## YScN2 (001) surface (I41/amd, #141), 7.0 Å film
DFT (PBEsol) results
surface energy σ: 1.2 J/m^2

## AgGaSeS (Pc, #7)
SevenNet-0 (machine-learned potential) results
volume per atom: 24 Å^3/atom

## NiAs-type PtSn (P63/mmc, #194), Zn(Sn), 1 in 24
vdW-DF2 results
substitution energy: 0.0 eV

## VPd5 (Cmmm, #65)
vdW-DF-cx results
remark: doubtful: it includes the strain energy of another functional's geometry
ΔH_f: -0.2 eV atom⁻¹

## LaScPd2Ga2, thin (10-10)-oriented layer, about 12 Å thick
HISS results
computed energy band gap: 0.0 eV

## HfTiVSe6 (Cm, #8), freestanding sheet, 2 layers
rVV10 results
net spin moment: 0.1 μB/atom

## potassium metatantalate (KTaO3) (Cmmm, #65), neutral V(O) (site 3 of 3), 30-atom cell, from the pure elements
DFT (r2SCAN) results
defect formation energy: 6.7 eV

## CoSbS3 (C2/m, #12), freestanding sheet, 2 layers
rev-vdW-DF2 results
electron affinity χ: 5.2 eV

## V4N3 (Fmmm, #69)
PBEsol+DMFT results
largest long-lived d-shell local moment in the paramagnetic state: 0.319 μB
max. instantaneous d moment: 1.803 μB
quasiparticle mass enhancement 1/Z: 1.411

## Ge5SSe3Te (11-20) surface (R3m, #160), 7.9 Å film
HISS results
ionization potential: 5.4 eV

## cotunnite hafnium(IV) oxide, Cd(Hf), 1 in 8
DD-PBE0 results
computed largest energy gap near the Fermi level: 3.995 eV
computed energy gap between occupied and unoccupied states: 0.652 eV
total magnetic moment per cell: 2 μB
maximum atom-resolved spin moment: 0.561 μB
measured: undoped HfO2 (phase not stated): band gap 5.8 eV

## Sr2MgPt2Sn3 (Cm, #8), Cd(Sn) (site 3 of 3), 1 in 12
r²SCAN+D3(BJ) results
average DOS within approximately ±0.4 eV of the Fermi level: 0.385 states/eV per atom

## Ru5Pt7 (Cm, #8), neutral V(Ru) (site 1 of 5), 36-atom cell
DFT (r2SCAN) results
average DOS within approximately ±0.4 eV of the Fermi level: 0.980 states/eV per atom

## Ca2PtAu (Amm2, #38), neutral V(Ca) (next to 3 Au and 4 Pt), 24-atom cell
DFT (PBEsol) results
average DOS within approximately ±0.4 eV of the Fermi level: 0.339 states/eV per atom

## Ru2Al3 (I4/mmm, #139), Ta(Ru), 1 in 10
DFT (r2SCAN) results
substitution energy: 1.9 eV

## Mg4Sc5Rh (P4/mmm)
DFT (PBEsol) results
remark: without LO-TO splitting
highest Γ-point phonon frequency: 277 cm-1

## YNiCuZn (R3m), (11-20) surface, 6.2 Å film
rMS-RPBEl results
remark: doubtful: it includes the strain energy of another functional's geometry
surface energy σ: 1.4 J/m^2

## RhNi4Al5 (P4/mmm), (101) surface, 8.5 Å film
hybrid DFT (HSE06) results
average DOS within approximately ±0.2 eV of the Fermi level: 0.267 states/eV per atom

## 4H-metallic silver, Cu(Ag) (site 2 of 2), 1 in 36
DFT (r2SCAN) results
substitution energy: 0.4 eV

## Sc4AgZnGa2 (R-3m, #166), neutral V(Sc) (8-fold site), 32-atom cell, from the pure elements
r²SCAN+SOC results
remark: doubtful: it includes the strain energy of another functional's geometry
defect formation energy: 2.0 eV

## Rh5Ga2Ge (Pbam, #55), neutral Ge(Ga), 32-atom cell
DFT (PBEsol) results
average DOS within approximately ±0.4 eV of the Fermi level: 0.538 states/eV per atom

## strontium digermanide (SrGe2) (R-3m, #166)
hybrid DFT (HSE06) results
remark: doubtful: it includes the strain energy of another functional's geometry
ΔH_f: -0.5 eV atom⁻¹

## MoPt6Ni5, thin (001)-oriented layer, about 11 Å thick ({110} on the underlying tetragonal axes), with Pd for the outermost Ni
optPBE-vdW results
average DOS within approximately ±0.2 eV of the Fermi level: 1.144 states/eV per atom
spin polarization near the Fermi level: -26.76 %
maximum atom-resolved spin moment: 0.469 μB

## Ir4Cu (101) surface (I4/m, #87), 12.8 Å film
vdW-DF-cx results
average DOS within approximately ±0.2 eV of the Fermi level: 0.946 states/eV per atom

## Sc4PtZn2Ga (R-3m, #166), Hf(Sc) (8-fold site), 1 in 16
DFT (r2SCAN) results
lattice parameter a: 4.687 Å
c lattice constant: 22.91 Å
⟨d_NN⟩ (dopant site, 8-fold coordination): 2.842 Å
per-atom volume change ΔV/V_0: -0.173 %

## Au3Sn2Sb, thin (110)-oriented layer, about 13 Å thick (on the ordered crystal's own axes), with In for the outermost Sn
DFT (PBEsol) results
mean nearest-neighbour distance: 2.727 Å
vertical height h between the lowest and highest atoms: 11.07 Å
distance from a substituent to the closest unsubstituted atom of the slab: 2.681 Å

## Co5Pt2 (001) surface (C2/m, #12), 11.4 Å film
hybrid DFT (HSE06) results
computed energy band gap: 0.0 eV

## MgCuSb (P63mc), (10-10) surface, 11.2 Å film
r²SCAN+SOC results
average DOS within approximately ±0.2 eV of the Fermi level: 0.164 states/eV per atom

## FePd6Zn5 (100) surface (C2/m, #12), 19.6 Å film
r²SCAN+rVV10 results
net spin moment: 0.3 μB/atom

## Mg5LaAg4 (P4/mmm), (110) surface, 9.3 Å film
DFT (PBEsol) results
average DOS within approximately ±0.2 eV of the Fermi level: 0.557 states/eV per atom

## orthorhombic CaTiO3 (Pnma), Bi substituting for Ti, 1 in 8
hybrid DFT (HSE06) results
computed largest energy gap near the Fermi level: 1.965 eV
computed energy gap between occupied and unoccupied states: 0.000 eV
measured: undoped CaTiO3 (perovskite, Pnma): band gap 3.5 eV (approximate)

## Sc4MoAl3 (I4/mmm), neutral Sc vacancy, 32-atom cell
hybrid DFT (HSE06) results
average DOS within approximately ±0.4 eV of the Fermi level: 0.463 states/eV per atom